{"compound": "In₂Au₄Sb", "space_group": "P2₁/m, monoclinic", "system": "neutral In_{Sb} defect, supercell size: 28 atoms", "method": "DFT (r2SCAN)", "density of states within about 0.4 eV of the Fermi level [states/eV per atom]": 0.367}
{"compound": "CuMn₄Ti₅", "space_group": "P4/mmm, tetragonal", "method": "PET-OMat-S (machine-learned potential)", "volume [Å³ per atom]": 14}
{"compound": "TaCo2Te3", "space_group": "P21/m", "method": "rev-vdW-DF2", "density of states within about 0.4 eV of the Fermi level [states/eV per atom]": 0.844, "spin polarisation near the Fermi level [%]": -19.46, "largest spin moment on one atom [μB]": 1.112}
{"compound": "Ni₂PdPt", "space_group": "R-3m, rhombohedral", "method": "DFT (PBEsol)", "elastic constant C13 [GPa]": 146.4, "elastic constant C33 [GPa]": 366.8, "elastic constant C44 [GPa]": 50.79, "largest spin moment on one atom [μB]": 0.740, "Poisson's ratio (Hill average)": 0.348, "longitudinal speed of sound in a polycrystal [km/s]": 5.000}
{"compound": "NiCu₃Ca₈", "space_group": "Pm, monoclinic", "method": "BEEF-vdW", "remark": "doubtful: it includes the strain energy of another functional's geometry", "formation energy [eV per atom]": -0.1}
{"compound": "LaAcS₄", "system": "film, in (010) orientation,, thickness ≈ 8 Å, indices referred to the ordered cell", "method": "DFT (r2SCAN)", "ionization energy [eV]": 4.5}
{"compound": "Ba3SrAu6", "space_group": "Amm2", "method": "DFT (PBEsol)", "density of states within about 0.4 eV of the Fermi level [states/eV per atom]": 0.483, "energy of mixing from Ba2Au3 and Sr2Au3 in the Cmcm structure [meV/atom]": 15.59}
{"compound": "Y3Se2", "space_group": "R-3m", "system": "(11-20) surface, 7.8 Å film", "method": "DFT (r2SCAN)", "surface energy [J/m²]": 1.0}
{"compound": "Mn₂Ba₂As₂O", "space_group": "C2/m, monoclinic", "system": "neutral Hᵢ defect, supercell size: 28 atoms", "method": "DFT (PBEsol)", "net spin moment of the cell [μB]": 1, "largest spin moment on one atom [μB]": 3.177}
{"compound": "NiCoMo₂Ti₄", "space_group": "I4/mmm, tetragonal", "method": "r²SCAN+SOC", "density of states within about 0.4 eV of the Fermi level [states/eV per atom]": 0.890, "energy of mixing from Ti2MoNi and Ti2MoCo in the P4/mmm structure [meV/atom]": 24.82}
{"compound": "Sr2PbB3P3O15", "space_group": "C2", "method": "DFT (r2SCAN)", "energy of mixing from PbBPO5 and SrBPO5 in the P3221 structure [meV/atom]": 0.101}
{"compound": "CoWTi₂", "space_group": "P4/mmm, tetragonal", "system": "neutral V_{W} defect, 32-atom supercell, elemental reference states", "method": "DFT (r2SCAN)", "formation energy [eV]": 2.2}
{"compound": "Fe4As4TeSe3", "space_group": "P1", "method": "mBEEF", "remark": "doubtful: it includes the strain energy of another functional's geometry", "formation energy [eV per atom]": -0.3}
{"compound": "HfY₂P₃", "space_group": "P-3m1, trigonal", "system": "Sr_{Y} defect, 1/8 substitution", "method": "DFT (PBEsol)", "lattice constant a [Å]": 3.857, "lattice constant c [Å]": 9.588, "mean distance from the doped site to its 6 nearest neighbours [Å]": 2.859, "change in volume per atom [%]": 1.890}
{"compound": "NbSr₃LiO₆", "space_group": "R-3c, rhombohedral", "system": "Na_{Li} defect, 1/4 substitution", "method": "DFT (PBEsol)", "substitution energy [eV]": 0.5}
{"compound": "L21 AlFeCo₂", "system": "W_{Al} defect, 1/8 substitution", "method": "PBEsol+DMFT", "largest lasting moment of a d shell in the paramagnet [μB]": 2.568, "largest instantaneous moment of a d shell [μB]": 2.769}